Simulation summary

orthorhombic Mn-Fe compound MnFe (100) surface in Pmma by DFT (r2SCAN) => vacuum work function 4.43 eV
cubic Mn-Ga compound MnGa₄ (321) surface in Im3̄m by DFT (r2SCAN) => vacuum work function 4.31 eV